Computed values

Calculations on holes in ruthenium sesquisilicide in No. 60 with HSE06 + SOC yield a thermoelectric power (TEP) at 900 K with doping of 1e+18 per cubic centimetre of 485 μV K⁻¹, a thermoelectric power (TEP) at 900 K with doping of 1e+19 per cubic centimetre of 294 μV K⁻¹ and a thermoelectric power (TEP) at 900 K with doping of 1e+20 per cubic centimetre of 124 μV K⁻¹. Calculations on A15 Nb3Si with r²SCAN yield a SC transition temperature (mu star = 0.10) of 28 K and a SC transition temperature (mu star = 0.16) of 22 K. With r2SCAN+U, we obtain for CrWF6 in R-3 a maximum phonon frequency of 669 cm^-1, a highest zone-center longitudinal optical phonon frequency of 665 cm^-1, a DOS-weighted average phonon frequency ω_av of 305 cm^-1, a θ_D (from mean phonon frequency) of 585 K, a largest phonon band gap of 79 cm^-1 and a zero-point energy of 56.7 meV per atom. With r²SCAN, we obtain for strontium carbonate in No. 11 a Sr root mean square displacement (1D RMSD) at 298 K of 0.092 Å, a C root mean square displacement (1D RMSD) at 298 K of 0.092 Å and an O root mean square displacement (1D RMSD) at 298 K of 0.120 Å. Calculations on cadmium selenide in No. 160 (300 K) with r2SCAN+rVV10 yield a frequency at 50% cumulative lattice thermal conductivity for 100 nm grains of 38 cm^-1 and a frequency at 90% cumulative lattice thermal conductivity for 100 nm grains of 104 cm^-1. Calculations on AgBiCu2F8 in I422 with r²SCAN yield a total magnetic moment per atom of 0.0 Bohr magnetons per atom. Calculations on IrO6RuSr in No. 149 with r2SCAN and HSE06 yield a high-frequency relative permittivity of 7.05, an ionic permittivity of 8.31, a refractive index of 2.65, a birefringence Δn of 1.133, a below-bandgap Fresnel reflectance of 0.205 and an α_e of 19.9 Å³ per formula unit. With r2SCAN+U, we obtain for MgNiO2 in No. 166 (600 K) a single-grain lattice thermal conductivity κ_l (a axis, 100 nm grain) of 9.3 W/(m K), a lattice thermal conductivity along the b axis within a single 100 nm grain of 9.3 W/(m K) and an intragrain lattice thermal conductivity along c for a grain size of 100 nm of 6.2 W/(m K). Calculations on barium monosilicide in No. 63 with r²SCAN yield an intraband plasma frequency Ω_p of 1.7 eV, a root-mean-square Fermi velocity of 0.36 ×10⁶ m/s, an Allen–Dynes logarithmically averaged phonon energy of 12 meV, an α²F(ω)/ω-weighted RMS phonon energy of 19 meV, an Eliashberg function moment 2∫ω α²F(ω) dω of 58 meV² and a phonon energy at which the cumulative electron-phonon coupling λ(ω) reaches half its total of 11 meV. Calculations on Mg5O6V in No. 12 (300 K) with r2SCAN+U yield a κ_L along a of 33 W/(m K), a κ_lat (b axis) of 29 W/(m K) and a c-axis lattice thermal conductivity of 32 W/(m K). Calculations on electrons in Hg2SSe in No. 122 with r2SCAN + SOC (remark: The undoped crystal's own electrons and holes change the coefficient by 10 μV/K or more up to 10¹⁸ per cm³ at 300 K, up to 10¹⁹ at 600 K and up to 10¹⁹ at 900 K, and the second set's often at heavier doping and lower temperature too. Those values hang on the gap, and on giving electrons and holes the same relaxation time. r2SCAN can close a real gap. HSE06 gives these bands a gap of 0.01 eV) yield a thermoelectric power (TEP) at 300 K with doping of 1e+18 per cubic centimetre of -61 μV K⁻¹ and a thermoelectric power (TEP) at 300 K with doping of 1e+19 per cubic centimetre of -57 μV K⁻¹. With HSE06 + SOC, we obtain for AsSbSnZn in No. 9 an intrinsic Seebeck coefficient at 300 K of -456 μV K⁻¹, an intrinsic Seebeck coefficient at 600 K of -261 μV K⁻¹ and an intrinsic Seebeck coefficient at 900 K of -194 μV K⁻¹. With HSE06 + SOC, we obtain for electrons in Hf3TiO8 in P-1 (remark: The electrons are so heavy that they may hop rather than move in bands, which the calculation assumes) a thermoelectric power (TEP) at 600 K with doping of 1e+18 per cubic centimetre of -815 μV K⁻¹, a thermoelectric power (TEP) at 600 K with doping of 1e+19 per cubic centimetre of -617 μV K⁻¹, a thermoelectric power (TEP) at 600 K with doping of 1e+20 per cubic centimetre of -418 μV K⁻¹ and a thermoelectric power (TEP) at 600 K with doping of 1e+21 per cubic centimetre of -218 μV K⁻¹. With r2SCAN+rVV10 and r2SCAN, we obtain for barium monoxide in No. 194 a wavenumber of the most intense infrared band of 259 cm^-1, an I_IR of the strongest band of 799 km/mol, a sum of infrared (IR) band intensities of 1256 km/mol and a maximum polar-mode LO frequency ω_LO of 431 cm^-1. Experiment gives BaO (cubic, Fm-3m) a zone-centre LO phonon of 425 cm⁻¹. Calculations on holes in CaAl2Si2O8 in P21 with HSE06 + SOC (remark: The holes are so heavy that they may hop rather than move in bands, which the calculation assumes) yield a thermoelectric power (TEP) at 900 K with doping of 1e+18 per cubic centimetre of 804 μV K⁻¹, a thermoelectric power (TEP) at 900 K with doping of 1e+19 per cubic centimetre of 605 μV K⁻¹, a thermoelectric power (TEP) at 900 K with doping of 1e+20 per cubic centimetre of 407 μV K⁻¹ and a thermoelectric power (TEP) at 900 K with doping of 1e+21 per cubic centimetre of 212 μV K⁻¹. Calculations on C18H14MnN8O4 in No. 2 with r2SCAN+rVV10 yield a vibrational Helmholtz energy A_vib at 50 K of 184 meV per atom, a vibrational Helmholtz energy A_vib at 100 K of 182 meV per atom, a vibrational Helmholtz energy A_vib at 200 K of 175 meV per atom, a vibrational Helmholtz energy A_vib at 298 K of 162 meV per atom, a vibrational Helmholtz energy A_vib at 600 K of 102 meV per atom and a vibrational Helmholtz energy A_vib at 1000 K of -19 meV per atom.